{"formula": "Sb at the Σ3 (110) twist grain boundary in bcc Mo", "case": "one solute atom per 0.84 nm²", "xc": "PBEsol", "remark": "the same calculation in r2SCAN missed its lab check", "impurity segregation energy from substitutional solution in bulk molybdenum, energetically most favourable site (negative if bound) [eV]": -0.19}
{"formula": "Mn segregant at the N-terminated Mo(110)/WC-type TaN(0001) coincidence interface", "case": "solute coverage 1 atom per 1.05 nm², 15:14 coincidence cell, 0.4° rotation, TaN strained 1.4% and -0.7%", "xc": "RPBE", "remark": "not checked against measurements; an idealized interface, with no sites tried inside the TaN", "impurity segregation energy from substitutional solution in bulk molybdenum, energetically most favourable site (negative if bound) [eV]": -0.19}
{"formula": "Cr impurity at the Mo(110)/bcc-Ta(110) coincidence-site-lattice interface", "case": "substitution at the most open Mo site, coverage one solute per 0.63 nm², 9:8 surface-cell coincidence, twist 19.5°, Ta strained 1.1%/1.1%", "xc": "r2SCAN", "remark": "not checked against measurements; an idealized interface, with no sites tried inside the Ta; an atom of the conductor has entered the other material", "solute segregation energy, referenced to a substitutional site in bulk Mo (negative values favour segregation) [eV]": -0.26}
{"formula": "Ta at the CSL interface of Mo(110) with two graphene layers", "case": "area per solute 1.12 nm², commensurate at 16:22 surface cells, twist angle of 6.2°, in-plane strains of -0.1% and -2.6% in the graphene", "xc": "RPBE+D4", "remark": "not checked against measurements; an idealized interface, with no sites tried inside the graphene; its dispersion energy is unsure; its electronic state is unsure", "impurity segregation energy from substitutional solution in bulk molybdenum, energetically most favourable site (negative if bound) [eV]": -0.06}
{"formula": "Bi-segregated Mo(110)/TiN(001) coincidence interface", "case": "solute coverage 1 atom per 0.84 nm², 12:10 coincidence cell, 26.2° rotation, TiN strained -1.9% and -4.1%", "xc": "PBEsol", "remark": "not checked against measurements; an idealized interface, with no sites tried inside the TiN", "impurity segregation energy from substitutional solution in bulk molybdenum, energetically most favourable site (negative if bound) [eV]": -1.26}
{"formula": "V at the Mo(110)/β-Si3N4(0001) coincidence interface", "case": "solute coverage 1 atom per 1.05 nm², 15:2 coincidence cell, 19.5° rotation, Si3N4 strained 3.6% and 1.5%", "xc": "RPBE", "remark": "not checked against measurements; an idealized interface, with no sites tried inside the Si3N4", "impurity segregation energy from substitutional solution in bulk molybdenum, energetically most favourable site (negative if bound) [eV]": -0.25}
{"formula": "Re segregated to the coincidence interface between Mo(110) and N-terminated wurtzite AlN(000-1)", "case": "solute coverage 1 atom per 0.84 nm², 6:5 coincidence cell, 19.5° rotation, AlN strained 1.4% and -0.6%", "xc": "r2SCAN", "remark": "not checked against measurements; an idealized interface, with no sites tried inside the AlN", "impurity segregation energy from substitutional solution in bulk molybdenum, energetically most favourable site (negative if bound) [eV]": -0.07}
{"formula": "interfacial Bi at coincident Mo(110)/Ru(0001)", "case": "substitution at the most open Mo site, coverage one solute per 1.05 nm², 15:16 surface-cell coincidence, twist 24.7°, Ru strained 3%/0.9%", "xc": "r2SCAN", "remark": "not checked against measurements; an idealized interface, with no sites tried inside the Ru", "solute segregation energy, referenced to a substitutional site in bulk Mo (negative values favour segregation) [eV]": -0.76}
{"formula": "V at the Mo/SiO2 coincidence phase boundary, (110) plane of Mo against the O-terminated (0001) plane of α-quartz SiO2", "case": "solute coverage 1 atom per 1.19 nm², 17:6 coincidence cell, 4.7° rotation, SiO2 strained -0.9% and -4.3%", "xc": "RPBE", "remark": "not checked against measurements; an idealized interface, with no sites tried inside the SiO2; the partner has distorted", "impurity segregation energy from substitutional solution in bulk molybdenum, energetically most favourable site (negative if bound) [eV]": -0.51}